In at the Σ3 (112)[1-10] symmetric tilt grain boundary in bcc Mo, one solute atom per 0.73 nm² by DFT (r2SCAN) (remark: not checked against measurements) → free-surface segregation energy, ΔE_seg^FS, relative to substitutional solute in bulk Mo, for the lowest-energy site on either fracture surface (negative = segregation favored) -2.29 eV